Computed values

* NaH2PO2 (C2/m): HSE06 calculated band gap E_g 6.71 eV
* In2BiP (I-42d): r²SCAN+rVV10 calculated band gap E_g 0.00 eV
* FrSbF6 (R-3): r2SCAN calculated band gap E_g 6.29 eV
* RbNiI3 (P6_3/mmc): HSE06 calculated band gap E_g 2.53 eV
* CsGaSiO4 (P6_3): HSE06 calculated band gap E_g 6.02 eV
* CdS (P6_3mc): HSE06 calculated band gap E_g 2.17 eV [lab value: CdS (hexagonal (greenockite)): band gap = 2.42 eV (direct)]
* C8H6N2O (P21/c): HSE06 calculated band gap E_g 3.98 eV
* Ba11Nb6S28 (P1): HSE06 calculated band gap E_g 1.25 eV